NaSr5Ge5N2 (Pmmn, #59) was studied in r2SCAN, where its net spin moment equals 0.00 μ_B/atom.
KGdSiS4 (P21/m, #11) was studied in r2SCAN (remark: the magnetic order is undecided), where its net spin moment equals 0.00 μ_B/atom.
Hf15PdC8N8 (P1, #1) was studied in r2SCAN, where its net spin moment equals 0.00 μ_B/atom.
Within r2SCAN, Nd3HoZr4O14 (R-3m, #166) (remark: 4f moments left out) is found to have a net spin moment of 0.00 μ_B/atom.